Calculated properties

1. Sc6In2C (#225): DFT (r2SCAN) number of interstitial electrons per formula unit 0.66
2. Sc12TiIn3 (#123): DFT (r2SCAN) number of interstitial electrons per formula unit 0.62